DFT results

C54-TiSi2(010) contact on Si(001) with Se_Si at the interface, 1.35 x 10^14 cm^-2
functional: r²SCAN
remark: an idealized interface; this method failed its lab check
ΔSBH for electrons (doped − undoped): -0.03 eV

As substituting for Si at the Mo(110)/4H-SiC(0001) interface, 0.61 x 10^14 cm^-2
functional: r²SCAN
remark: an idealized interface; this method failed its lab check on Si and Ge
ΔSBH for electrons (doped − undoped): -0.04 eV

S in place of Si at the interface of NiSi(212) on Si(001), 1.69×10¹⁴ per cm²
functional: r²SCAN
remark: a lone dopant may differ; an idealized interface; this method failed its lab check
ΔSBH for electrons (doped − undoped): -0.25 eV

Ge substituting for Si at the Ti5Si3(10-11)/Si(001) interface, 0.56 x 10^14 cm^-2
functional: r²SCAN
remark: an idealized interface; this method failed its lab check
ΔSBH for electrons (doped − undoped): 0.00 eV